Simulation summary

| Crystal | Space group | System | Functional | Remark | Result |
|---|---|---|---|---|---|
| rhombohedral WV₃Ta₂ | R-3m | biaxial ε_∥ = -2%, (11-20) plane | r²SCAN | doubtful: the average over energy may be far from the value at the Fermi level itself, and can even change the other way | density of states N(E) averaged over approximately E_F ± 0.2 eV 0.459 states/eV per atom |
| trigonal Ni₃PdPt₂ | P3m1 | - | rMS-RPBEl | - | density of states N(E) averaged over approximately E_F ± 0.2 eV 0.872 states/eV per atom; spin polarisation in the vicinity of the Fermi level -57.21 %; largest atomic spin magnetic moment 1.067 μ_B |
| tetragonal In₄AuY₅ | P4/mmm | - | HSE06 | doubtful: it includes the strain energy of another functional's geometry | ΔE_f -0.67 eV/atom |
| tetragonal SnMg₂Se₄ | I-42m | - | PBEsol | without LO-TO splitting | ω_max(Γ) 278 cm-1 |
| rhombohedral InMg₂SbO₆ | R3 | +2% [0001] uniaxial strain | PET-OMAD-S (machine-learned potential) | - | strain energy 2.630 meV atom⁻¹; uniaxial normal stress (compression negative) 3.772 GPa |
| monoclinic Nb₂CaSe₆ | C2/m | - | MS-B86bl | - | V/N 28.9 Å^3/atom |
| La2YNi9 | R-3m | +3.38% shear strain between [0001] and [1-100] | HSE06 | - | calculated energy gap 0.00 eV |
| orthorhombic Ni₂Pd₂PtFe₃ | Amm2 | biaxial ε_∥ = -1%, (010) plane | PBEsol | - | net spin moment 1.34 Bohr magnetons per atom |
| tetragonal AgGdMg₂ | I4/mmm | - | MACE-MPA-0 (machine-learned potential) | - | V/N 22.6 Å^3/atom |
| monoclinic HgCd₂ZnLa₄Si₄ | C2 | - | r²SCAN-L | - | density of states N(E) averaged over approximately E_F ± 0.4 eV 0.585 states/eV per atom |
| La3Mg4Lu | P4/mmm | +1.5% biaxial strain in the (001) plane | HSE06 | - | V/N 30.5 Å^3/atom |
| ZrPt8 | I4/mmm | - | LDA | - | density of states N(E) averaged over approximately E_F ± 0.2 eV 0.941 states/eV per atom |